Simulation summary

With r2SCAN+rVV10, we obtain for the (101) face of TaTe₂ (space group C2/m, #12) (Te-terminated, with Te, Ta, Te and Ta beneath) a surface energy of 0.46 J/m2.
Calculations on clinopyroxene CaFeGe₂O₆ with r2SCAN+U yield a nearest neighbours (Ge–O) of 1.71 Å, a nearest neighbours (Fe–O) of 2.10 Å and a nearest neighbours (Ca–O) of 2.35 Å.
With hybrid DFT (HSE06), we obtain for a Mg_Ga center in ordered In₁.₇₅Ga₀.₂₅O₃ (space group C2/c, #15) (remark: further charges may be stable) a transition level above valence band (+1/0) of 0.37 eV, a transition level below conduction band (+1/0) of 2.29 eV, a transition level above valence band (0/-1) of 0.61 eV and a transition level below conduction band (0/-1) of 2.04 eV.
With DFT (r2SCAN), we obtain for the (10-2) surface of La2SiO5 (space group P21/c) (ending in O over O and O, from the bulk band edges) an electron affinity of 1.67 eV.